First-principles data

| Formula | System | Method | Remark | Result |
|---|---|---|---|---|
| gaseous 1-ethylcyclopentadiene (EtCpH) | C atom (bonded to H and 2 C; C-C 1.35 to 1.50 Å), isolated molecule | RPBE ΔSCF on r2SCAN+rVV10 geometries | - | core-level C 1s binding energy (from the vacuum level, calibrated to one measured line) 289.62 eV; core-level C 1s binding-energy shift (relative to C bonded to 4 H in gaseous CH4) -1.23 eV |
| [Cu(S<sub>2</sub>O<sub>3</sub>)(H<sub>2</sub>O)<sub>3</sub>] dissolved in water | square pyramidal, doublet, ligand bound by 1 S and 1 sulfuryl O; ligand, in any protonation state: thiosulfate | B3LYP-D4/C-PCM with no outer waters | - | highest harmonic wavenumber 3833 cm-1 |
| near-interfacial V_O in an amorphous HfO<sub>2</sub>/InGaZn<sub>4</sub>O<sub>7</sub> bilayer, both layers amorphous | 2.9 Å into the amorphous InGaZn4O7 from interface 2, total charge 0, reaction: the O vacancy + H2 → 2 H on its cations | r2SCAN + harmonic transition-state theory | one path at one site in one model; only H's modes are counted; no tunnelling; not checked against measurements | kinetic isotope effect on the reverse rate, hydrogen over deuterium (at 125 °C) 2.0; kinetic isotope effect on the reverse rate, hydrogen over deuterium (at 400 °C) 1.6 |
| wurtzite AlN with Mg on 8.33% of the cation sites and Zr on 8.33% of the cation sites | (0001) film at +1% biaxial strain, one quasi-random Al40Mg4Zr4N48 cell, single domain | DFT-PBEsol | not checked against measurements | elastic constant C11 316 GPa; elastic constant C12 127 GPa; elastic constant C13 113 GPa; elastic constant C33 249 GPa; elastic constant C44 103 GPa |
| a-SiO<sub>2</sub> with an OH site density of 4.1 sites/nm² | reaction [C4H12NSi]* + Mo(CO)6 → [C4H12NSi]Mo(CO)5* + CO at a full inhibitor layer of bis(dimethylamino)dimethylsilane (bound by SiMe2(NMe2)2 + H* → SiC4H12N* + C2H7N; 2.1 per nm²), 1.45 nm² cell, gas at 10 Pa | transition-state theory on ωB97M-V//r2SCAN+rVV10 | not checked against measurements; one patch of a glass that a learned potential made; the slab has a lower form; with estimated vibrations | log10 of the rate constant of the reaction from the adsorbed state in s⁻¹ (250 °C) -3.6 |
| polar orthorhombic HfO<sub>2</sub> with Si substituting for 3.12% of the cations | stress-free, one quasi-random Hf31SiO64 cell, uniform polarization reversal with the polar and spacer layers swapping roles | r2SCAN+rVV10 | - | mean travel of the anions relative to the cations 0.521 Å; effective charge of an anion over its travel -1.93 e |
| otherwise clean Si(001)-(2×1) with one P substituent in the nearest equivalent top site unbonded to the site | reaction PH2* → PH* + H* (decomposition of an adsorbed fragment; the group's H moves to a surface Si atom that is two bonds from its site, and its P atom bonds to a surface Si atom that is bonded to its site) at the two atoms of one dimer (Si-PH2 and Si-H), 2.36 nm² cell | r2SCAN+rVV10 | a bare dimer is flat rather than buckled in some state; a structure isn't fully relaxed; its electronic state is in doubt | zero-point correction to the activation barrier -0.11 eV |
| reduced-density amorphous InGaZnO<sub>4</sub> (ρ = 5.53 g cm⁻³) | O atom (neighbours Ga at 1.84 Å (which has 3 O), Zn at 1.95 Å (4 O), In at 2.16 Å (6 O); 3.06 Å from the defect) at an O vacancy (charge 0; the missing O was bonded to 1 In, 2 Ga and 1 Zn; nearest metals Ga at 1.7 Å, Zn at 1.8 Å, In at 2.4 Å, Ga at 2.5 Å and Ga at 3.4 Å) | DFT-r2SCAN | such values missed their lab check; a learned potential made the glass | quadrupole coupling C_Q of ¹⁷O 4.38 MHz; field-gradient asymmetry η 0.80 |